TaOsGe (F$\bar{4}$3m) by r2SCAN → E$_{form}$ -0.16 eV per atom
ScCuZnP$_2$ (P3m1) by r2SCAN → mass density 4.82 g/cc, atomisation energy per atom 4.06 eV per atom, total DOS at the Fermi energy 0.01 per eV per atom
Ba2Si (Pnma) by r2SCAN → clamped-ion permittivity ε$_∞$ computed with the r2SCAN functional 17.63
copper(II) hydroxyfluoride (P2$_1$) by r2SCAN+rVV10 → theoretical band gap E$_g$ 1.27 eV
Na$_4$Ag$_2$S$_3$ (C2) by r2SCAN → volume 23.1 Å3/atom
LaNiP (I41md) by PBE → E$_{form}$ -1.19 eV per atom
H$_2$SeCl$_2$O$_4$ (Cm) by r2SCAN+D4 → magnetic moment 0.00 Bohr magnetons per atom
TlLuS$_2$ (R$\bar{3}$m) by HSE06+D3 → magnetic moment 0.00 Bohr magnetons per atom
Ta$_4$CoIr (I422), (110)-oriented surface, no spin by r2SCAN → γ$_{surf}$ 2.86 J/m2
CaNi$_2$As$_2$ (I4/mmm) by r2SCAN → E$_{form}$ -0.72 eV per atom
HfCo$_3$Be$_2$ (P6/mmm) by PBEsol+DMFT at 600 K with a fixed double counting, paramagnetic → paramagnetic DMFT band gap 0.0 eV, DMFT mass renormalization 1.5, γ per formula unit (DMFT) 23.6 mJ/(mol K²), largest single-axis instantaneous local moment from dynamical mean-field theory 1.40 μ_B, maximum persistent local magnetic moment along one axis in the paramagnetic state (DMFT) 0.3 μ_B
Li$_2$InAlS$_4$ (I$\bar{4}$), start: r²SCAN by G0W0@r2SCAN → smallest vertical quasi-particle gap at the G₀W₀ level with an r²SCAN reference 4.80 eV, lowest direct bandgap relative to the fundamental bandgap (one-shot GW from r2SCAN) 0.00 eV
CsMgSb (P6$_3$/mmc) by HSE06 → theoretical band gap E$_g$ 1.46 eV
Sr$_2$Si(CN$_2$)$_4$ (I$\bar{4}$) by DD-r2SCANH with spin-orbit coupling → theoretical band gap E$_g$ 7.60 eV
EuPtZn2Ge (I4mm) by r2SCAN → magnetic moment 0.00 Bohr magnetons per atom
palladium difluoride (Pbca) by r2SCAN → maximum on-site magnetic moment 1.32 μ_B, saturation magnetization 0.00 T, energy by which FM order is favored over the best competing order -136 meV per magnetic atom